Calculated properties

When Pd₂AsTe [P6̄m2] is calculated with DFT-r2SCAN, the interband contribution to ε2 at 3 eV is 7.2 and the interband contribution to ε2 at 5 eV is 6.1.
When K₃Tl₂O₄ [C2/c] is calculated with DFT-r2SCAN, the interband contribution to ε2 at 3 eV is 1.8 and the interband contribution to ε2 at 5 eV is 2.0.
We ran DFT-r2SCAN on CaCuSb [P63/mmc] and found that its interband contribution to ε2 at 3 eV is 11 and its interband contribution to ε2 at 5 eV is 6.7.
When VIrSi [P6̄m2] is calculated with DFT-r2SCAN, the interband contribution to ε2 at 0.5 eV is 23, the interband contribution to ε2 at 0.75 eV is 28, the interband contribution to ε2 at 1 eV is 35, the interband contribution to ε2 at 1.25 eV is 20, the interband contribution to ε2 at 1.5 eV is 26 and the interband contribution to ε2 at 2 eV is 21.
When SrLa₂MgN [P4/mmm] is calculated with r2SCAN+rVV10, the interband contribution to ε2 at 3 eV is 6.2 and the interband contribution to ε2 at 5 eV is 4.4.
When Ca₅GaBi₆ [C2/m] is calculated with r2SCAN+rVV10, the interband contribution to ε2 at 3 eV is 9.4 and the interband contribution to ε2 at 5 eV is 6.7.
We ran DFT-r2SCAN on Ti2VRh [P4/mmm] and found that its interband contribution to ε2 at 0.5 eV is 73, its interband contribution to ε2 at 0.75 eV is 53, its interband contribution to ε2 at 1 eV is 47, its interband contribution to ε2 at 1.25 eV is 41, its interband contribution to ε2 at 1.5 eV is 32 and its interband contribution to ε2 at 2 eV is 22.
When SrPdAu₂ [R3̄m] is calculated with DFT-r2SCAN, the interband contribution to ε2 at 3 eV is 9.1 and the interband contribution to ε2 at 5 eV is 4.2.
We ran DFT-r2SCAN on RhPt3Sn2 [Pmc21] and found that its interband contribution to ε2 at 0.5 eV is 71, its interband contribution to ε2 at 0.75 eV is 38, its interband contribution to ε2 at 1 eV is 29, its interband contribution to ε2 at 1.25 eV is 36, its interband contribution to ε2 at 1.5 eV is 33 and its interband contribution to ε2 at 2 eV is 20.
We ran DFT-r2SCAN on ThSn₂ [Cmcm] and found that its interband contribution to ε2 at 0.5 eV is 64, its interband contribution to ε2 at 0.75 eV is 49, its interband contribution to ε2 at 1 eV is 42, its interband contribution to ε2 at 1.25 eV is 35, its interband contribution to ε2 at 1.5 eV is 25 and its interband contribution to ε2 at 2 eV is 21.
We ran DFT-r2SCAN on Sr₂PtSn₆ [P3̄m1] and found that its interband contribution to ε2 at 0.5 eV is 54, its interband contribution to ε2 at 0.75 eV is 48, its interband contribution to ε2 at 1 eV is 40, its interband contribution to ε2 at 1.25 eV is 33, its interband contribution to ε2 at 1.5 eV is 28 and its interband contribution to ε2 at 2 eV is 20.
We ran DFT-r2SCAN on ZrRhSi [P6̄2m] and found that its interband contribution to ε2 at 3 eV is 18 and its interband contribution to ε2 at 5 eV is 9.6.